DFT results

Fe3Cr2Sb(PO4)6 (space group P1) | r2SCAN+U | bulk over shear modulus 2.77 | longitudinal sound speed 7.45 km/s | transverse sound speed 3.68 km/s | mean sound speed 4.13 km/s | Debye temperature 532 K | minimum lattice thermal conductivity 1.5 W/(m K)
GaRu2Sc8 (space group No. 44) | DFT-r2SCAN | electrons per atom (filled shells, Ga 4p) 2.9 | band centre from the Fermi level (filled shells, Ga 4p) -2.12 eV
IrF6 (space group Pnma), 193Ir Mössbauer spectrum | r2SCAN+rVV10 | isomer shift against Ir metal (Ir) 0.76 mm/s
AsTe3Ti3 (space group No. 176) | r2SCAN+rVV10 | states at Fermi level with spin-orbit coupling 0.41 per eV per atom
CuGa2Rh3 (space group No. 164) | DFT-r2SCAN | states at the Fermi level per eV per atom of its element (Rh 4d) 0.64 | states at the Fermi level per eV per atom of its element (Cu 3d) 0.35 | states at the Fermi level per eV per atom of its element (Ga 4s) 0.022 | states at the Fermi level per eV per atom of its element (Ga 4p) 0.11
BaInNbO5 (space group No. 15) | DFT-r2SCAN | mean electron effective mass 0.63 electron masses
Ca2CrHfO6 (space group P21/c) | r2SCAN+U shifted to the HSE06 gap | theoretical onset above band gap 0.30 eV | onset of direct absorption at 10 per μm 2.66 eV | direct absorption at 589 nm 0.00 per μm | efficiency of an ideal solar cell 0.5 μm thick by direct absorption 9.1 %
Mg3Pd2Zn (space group P4/mmm) | DFT-r2SCAN (remark: metallic, and in good metals electrons carry most of the heat) | bulk over shear modulus 2.37 | longitudinal sound speed 4.65 km/s | transverse sound speed 2.42 km/s | mean sound speed 2.70 km/s | Debye temperature 318 K | minimum lattice thermal conductivity 0.82 W/(m K)